Simulation summary

With ωB97X-D3(BJ), we obtain for gaseous MoEtCl4⁻ (triplet, anion of: tetrachloro(ethyl)molybdenum) a stockholder (Hirshfeld) charge on Mo of 0.52 e, a net Hirshfeld charge on the Et ligand of -0.21 e, a lowest Hirshfeld partial charge on any Cl atom of -0.38 e, a most positive Cl net atomic charge by Hirshfeld partitioning of -0.27 e, a Hirshfeld ρ_s(Mo) of 1.68 and a Hirshfeld spin pop. on Et of 0.01.

Calculations on gaseous Mo(NtBu)2Cl2 (name: bis(tert-butylimido)dichloromolybdenum) with ωB97X-D3(BJ) yield a stockholder (Hirshfeld) charge on Mo of 0.70 e, a Hirshfeld charge on each tert-butylimido ligand of -0.11 e and a charge on each chlorine atom by Hirshfeld partitioning of -0.24 e.

With ωB97X-D3(BJ), we obtain for gaseous MoCl2Br3 (name: tribromodichloromolybdenum) a stockholder (Hirshfeld) charge on Mo of 0.57 e, a lowest Hirshfeld partial charge on any Cl atom of -0.17 e, a most positive Cl net atomic charge by Hirshfeld partitioning of -0.03 e, a lowest Hirshfeld partial charge on any Br atom of -0.14 e, a most positive Br net atomic charge by Hirshfeld partitioning of -0.12 e and a Hirshfeld ρ_s(Mo) of 0.83.

With ωB97X-D3(BJ), we obtain for gaseous Mo(EtCp)2 (name: bis(ethylcyclopentadienyl)molybdenum) a stockholder (Hirshfeld) charge on Mo of 0.36 e, a Hirshfeld charge on each ethylcyclopentadienyl ligand of -0.18 e, a Hirshfeld ρ_s(Mo) of 1.64 and a Hirshfeld spin population on each ethylcyclopentadienyl ligand of 0.18.

With ωB97X-D3(BJ), we obtain for gaseous MoCl4(OiPr) (name: tetrachloro(isopropoxo)molybdenum) a stockholder (Hirshfeld) charge on Mo of 0.71 e, a lowest Hirshfeld partial charge on any Cl atom of -0.23 e, a most positive Cl net atomic charge by Hirshfeld partitioning of -0.17 e, a Hirshfeld (stockholder) charge of the isopropoxy moiety of 0.08 e, a Hirshfeld ρ_s(Mo) of 0.80 and a minimum Hirshfeld spin population on any Cl atom of 0.04.

With ωB97X-D3(BJ), we obtain for gaseous MoOS⁺ (doublet, cation of: oxosulfidomolybdenum) a stockholder (Hirshfeld) charge on Mo of 1.12 e, a stockholder (Hirshfeld) charge on O of -0.18 e, a stockholder (Hirshfeld) charge on S of 0.06 e, a Hirshfeld ρ_s(Mo) of 1.08, a Hirshfeld ρ_s(O) of -0.01 and a Hirshfeld ρ_s(S) of -0.07.

With ωB97X-D3(BJ), we obtain for gaseous MoO2F2⁺ (doublet, cation of: difluorodioxomolybdenum) a stockholder (Hirshfeld) charge on Mo of 1.33 e, a lowest Hirshfeld partial charge on any O atom of -0.09 e, a most positive O net atomic charge by Hirshfeld partitioning of -0.01 e, a charge on each fluorine atom by Hirshfeld partitioning of -0.11 e, a Hirshfeld ρ_s(Mo) of -0.14 and a minimum Hirshfeld spin population on any O atom of 0.31.

With ωB97X-D3(BJ), we obtain for gaseous MoMeF2⁺ (triplet, cation of: difluoro(methyl)molybdenum) a stockholder (Hirshfeld) charge on Mo of 1.15 e, a charge on the methyl ligand from Hirshfeld population analysis of 0.10 e, a charge on each fluorine atom by Hirshfeld partitioning of -0.12 e, a Hirshfeld ρ_s(Mo) of 1.86, a Hirshfeld spin population on the methyl ligand of 0.10 and a Hirshfeld ρ_s per F atom of 0.02.

With ωB97X-D3(BJ), we obtain for gaseous MoClI⁺ (quartet, cation of: chloroiodomolybdenum) a stockholder (Hirshfeld) charge on Mo of 0.80 e, a stockholder (Hirshfeld) charge on Cl of 0.00 e, a stockholder (Hirshfeld) charge on I of 0.20 e, a Hirshfeld ρ_s(Mo) of 2.93, a Hirshfeld ρ_s(Cl) of 0.09 and a Hirshfeld ρ_s(I) of -0.01.

With ωB97X-D3(BJ), we obtain for gaseous Mo(NCMe)2⁻ (quartet, anion of: bis(acetonitrile)molybdenum) a stockholder (Hirshfeld) charge on Mo of 0.18 e, a Hirshfeld charge on each acetonitrile ligand of -0.59 e, a Hirshfeld ρ_s(Mo) of 4.12 and a Hirshfeld spin population on each acetonitrile ligand of -0.56.

With ωB97X-D3(BJ), we obtain for gaseous Mo(PF3)2⁺ (sextet, cation of: bis(trifluorophosphine)molybdenum) (remark: a ground state's spin is unsure) a stockholder (Hirshfeld) charge on Mo of 0.42 e, a Hirshfeld charge on each trifluorophosphine ligand of 0.29 e, a Hirshfeld ρ_s(Mo) of 4.65 and a Hirshfeld spin population on each trifluorophosphine ligand of 0.18.

With ωB97X-D3(BJ), we obtain for gaseous MoOCl(OMe)⁺ (doublet, cation of: chloro(methoxo)oxomolybdenum) a stockholder (Hirshfeld) charge on Mo of 1.08 e, a Hirshfeld charge on the terminal O atom bonded to the central Mo of -0.20 e, a stockholder (Hirshfeld) charge on Cl of -0.01 e, a methoxy group Hirshfeld charge q(OMe) of 0.12 e, a Hirshfeld ρ_s(Mo) of 0.93 and an integrated spin density on the monoatomic O ligand of the central Mo (Hirshfeld partitioning) of 0.00.

Calculations on gaseous MoOCl(NEt2)⁻ (doublet, anion of: chloro(diethylamido)oxomolybdenum) with ωB97X-D3(BJ) yield a stockholder (Hirshfeld) charge on Mo of 0.27 e, a stockholder (Hirshfeld) charge on O of -0.46 e, a stockholder (Hirshfeld) charge on Cl of -0.42 e, a sum of Hirshfeld atomic charges over the diethylamido ligand of -0.39 e, a Hirshfeld ρ_s(Mo) of 0.89 and a Hirshfeld ρ_s(O) of -0.02.

Calculations on gaseous MoO2Cl(NEt2)⁺ (doublet, cation of: chloro(diethylamido)dioxomolybdenum) with ωB97X-D3(BJ) (remark: the ion is at best metastable) yield a stockholder (Hirshfeld) charge on Mo of 0.97 e, a charge on each oxygen atom by Hirshfeld partitioning of -0.25 e, a stockholder (Hirshfeld) charge on Cl of -0.07 e, a sum of Hirshfeld atomic charges over the diethylamido ligand of 0.59 e, a Hirshfeld ρ_s(Mo) of -0.01 and a minimum Hirshfeld spin population on any O atom of 0.00.

Calculations on gaseous MoI3 (name: molybdenum triiodide) with ωB97X-D3(BJ) yield a stockholder (Hirshfeld) charge on Mo of 0.35 e, a charge on each iodine atom by Hirshfeld partitioning of -0.12 e, a Hirshfeld ρ_s(Mo) of 2.74 and a Hirshfeld ρ_s per I atom of 0.09.

Calculations on gaseous MoH (name: molybdenum monohydride) with ωB97X-D3(BJ) yield a stockholder (Hirshfeld) charge on Mo of 0.18 e, a stockholder (Hirshfeld) charge on H of -0.18 e, a Hirshfeld ρ_s(Mo) of 4.99 and a Hirshfeld ρ_s(H) of 0.01.